Calculated properties

crystal  symmetry  system  method  remark  result
slab model of the antipolar orthorhombic Pbca ZrO$_2$ (100) surface (free-standing, 6 cation layers)  -  clean surfaces, biaxial strain ε = -3%, indices of the 10.1 × 5.3 × 5.1 Å bulk cell  r²SCAN+rVV10  this method missed its lab check; it may have no barrier to the lower form; only metastable  expansion (+) or contraction (−) of the 1–2 cation layer spacing relative to bulk (numbering starts at the face with the higher vacuum level) 12.1 %; expansion (+) or contraction (−) of the 2–3 cation layer spacing relative to bulk (numbering starts at the face with the higher vacuum level) 0.6 %; expansion (+) or contraction (−) of the 3–4 cation layer spacing relative to bulk (numbering starts at the face with the higher vacuum level) 0.1 %; expansion (+) or contraction (−) of the 4–5 cation layer spacing relative to bulk (numbering starts at the face with the higher vacuum level) 0.1 %; expansion (+) or contraction (−) of the 5–6 cation layer spacing relative to bulk (numbering starts at the face with the higher vacuum level) 9.8 %
α-cristobalite SiO$_2$(101) with a single-silanol density of 4.9 nm⁻²  -  band of the Mo-Cl stretch of Cl bonded to Mo (one mode per cell) at the reacting site after the step O-MoCl4* + H2O → O-MoCl3(OH)* + HCl (earlier: MoCl5 binds at O-H and loses Cl as HCl), cell area 1.6 nm²  r²SCAN+rVV10  not checked against measurements; the product may have lower forms; less sure, as it couples to atoms that were held  IR intensity per cell with the field normal to the surface 44 km/mol
interstitial O near the interface of amorphous HfO2 on monolayer MoS2  -  5.5 Å into the amorphous HfO2 from interface 1, bonded to 1 Hf + 1 O at charge +1, bonded to 3 Hf at charge -2  r²SCAN+rVV10  one site in one model; the glass itself may hold the carrier; includes a wider rearrangement of the stack; the defect moves or rebonds away from this site; its depth differs with its charge; the same calculation in HSE06 missed its lab check  E(0/-2) − E$_v$, 1L-MoS$_2$ 0.67 eV
FeCl$_2$(10$\bar{1}$4) surface  -  reaction Fe(hfac)* + Cl* + Hhfac(g) → Fe(hfac)2* + HCl(g) at a top Fe atom (originally bonded to 5 Cl), 1.50 nm² surface cell  rev-vdW-DF2//r²SCAN+rVV10  not checked against measurements; its electronic state is in doubt  energy change on ligand uptake 0.13 eV
Pt interface diffusion at the Rh(111) ∥ α-quartz SiO$_2$(0001) CSL interface (O-terminated)  -  coincidence-site match of 13:4 surface cells, θ = 13.9°, SiO$_2$ strain -1.5%, -1.5%  RPBE  the same calculation in r2SCAN missed its lab check; an idealized interface  E(substitutional Pt) − E(most stable Pt state there) 0.00 eV; energy difference between the substitutional Pt–vacancy pair on Rh sites and the most stable state of Pt there 0.18 eV; ΔE of the Pt interstitial or interstitialcy vs. the most stable Pt configuration there 1.12 eV
added chlorine atom in amorphous Ru$_{72}$B$_{28}$  -  mean of the supercells, without zero-point correction  PBEsol on rescaled r²SCAN geometries  not checked against measurements; a most stable site has a host atom moved to another place, and a lower one may have been missed; one hop may have a higher saddle; leaves out a cell with no converged saddle; for H in metallic glasses such barriers are mostly above the measured ones; a learned potential made the glass  diffusion activation energy E$_D$ 2.53 eV
surface obtained by adding 2.8 H atoms per nm² to the bare (100) face of TiN  -  recoil ejection of TiH from the surface, TiH launched as a whole along the outward normal, its Ti having 5 bonds to surface N and lying 1.74 Å below the outermost atom, 0.71 nm² surface cell, T = 0 K  r²SCAN  not checked against measurements  ΔE for removal of neutral TiH to infinity (all atoms frozen) 8.51 eV
an O vacancy near the interface of amorphous La2O3 on amorphous SiO2  -  4.4 Å into the amorphous SiO2 from interface 1, at a site bonded to 2 Si  HSE06  one site in one model  net spin polarization N↑ − N↓ in charge state +2 0.00 μ_B; d(Si–Si), shortest across the vacancy in the +2 charge state 4.34 angstrom
monoclinic HfO$_2$  P2$_1$/c  complex of hafnium-site yttrium and oxygen-site carbon, charge state +2, 3-fold coordinated O site, C1 symmetry  HSE06 at r²SCAN's lattice  -  d$_{min}$(C–O) at the defect 1.363 angstrom
lone tungsten adatom on a pseudomorphic Ir monolayer film on Rh(111)  -  -  transition-state theory on r²SCAN+rVV10 with PBEsol's prefactor  not checked against measurements; the program warned about an electronic state; the slab's magnetism may be an artefact; the added element's arrangement is assumed  Γ$_{hop}$ per path in the easiest direction at 25 °C 260 s⁻¹; Γ$_{hop}$ per path in the easiest direction at 100 °C 27000 s⁻¹; Γ$_{hop}$ per path in the easiest direction at 250 °C 5.5e+06 s⁻¹; Γ$_{hop}$ per path in the easiest direction at 400 °C 1.1e+08 s⁻¹
gallium zinc oxide (amorphous, 2 Ga per 1 Zn)  -  Zn atom (bonded to 4 O; 3.97 Å from the defect) at interstitial H (charge -1; as a hydroxyl; nearest metals Ga at 2.5 Å, Zn at 2.5 Å, Zn at 2.5 Å, Ga at 3.0 Å and Ga at 3.0 Å)  HSE06 on r²SCAN geometries  such values missed their lab check; a learned potential made the glass; metals trap two of the electrons; includes a lasting rearrangement of the glass  ⁶⁷Zn C_Q -21.8 MHz
an O vacancy with added 2 H near the interface of Al2O3 on Ge(001)  -  0.4 Å into the amorphous Al2O3 from interface 1, the upper (001) face of Ge against Al2O3  HISS  one site in one model; one charge is only metastable; the passivant doesn't stay bonded at the defect; the same calculation in HSE06 missed its lab check  defect level (0/-1) above E$_V$ of germanium 2.39 eV; defect level (0/-2) above E$_V$ of germanium 1.76 eV